Q: What does r²SCAN+rVV10 with HSE06 band edges give for the InSe(0001) [P6$_{3}$/mmc]/Al$_{5}$C$_{3}$N(0001) interface?
A: The valence band step from Al$_{5}$C$_{3}$N to InSe is -0.681 eV and the conduction band step from Al$_{5}$C$_{3}$N to InSe is -1.86 eV.

Q: What does r²SCAN+rVV10 with HSE06 band edges give for the Sr$_{2}$Si(100)/CdTe(110) interface?
A: The valence band step from CdTe to Sr$_{2}$Si is 0.978 eV and the conduction band step from CdTe to Sr$_{2}$Si is 0.479 eV.

Task: estimate the r²SCAN+rVV10 with HSE06 band edges result for the K$_{2}$PtS$_{2}$(011)/GaAs(100) interface.
Answer: valence band step from GaAs to K$_{2}$PtS$_{2}$ -1.42 eV and conduction band step from GaAs to K$_{2}$PtS$_{2}$ -0.326 eV

Q: What does r²SCAN+rVV10 with HSE06 band edges give for the OsAl$_{2}$(001)/NaF(100) interface?
A: The valence band step from NaF to OsAl$_{2}$ is 8.28 eV and the conduction band step from NaF to OsAl$_{2}$ is 0.482 eV.

Q: What does r²SCAN+rVV10 with HSE06 band edges give for the PbZrO$_{3}$(001)/BaZrO$_{3}$(100) interface?
A: The valence band step from BaZrO$_{3}$ to PbZrO$_{3}$ is 0.625 eV and the conduction band step from BaZrO$_{3}$ to PbZrO$_{3}$ is -0.520 eV.

Task: estimate the r²SCAN+rVV10 with HSE06 band edges result for the cubic HfO$_{2}$(110)/HoNiSb(110) interface (remark: 4f levels left out).
Answer: valence band step from HoNiSb to HfO$_{2}$ -4.22 eV and conduction band step from HoNiSb to HfO$_{2}$ 0.797 eV

Q: What does r²SCAN+rVV10 with HSE06 band edges give for the MgGeP$_{2}$(001)/SrBi$_{2}$Ta$_{2}$O$_{9}$(100) interface?
A: The valence band step from SrBi$_{2}$Ta$_{2}$O$_{9}$ to MgGeP$_{2}$ is 2.14 eV and the conduction band step from SrBi$_{2}$Ta$_{2}$O$_{9}$ to MgGeP$_{2}$ is 0.494 eV.

Task: estimate the r²SCAN+rVV10 with HSE06 band edges result for the c-BN(110)/RbH(100) interface.
Answer: valence band step from RbH to BN -3.47 eV and conduction band step from RbH to BN -1.58 eV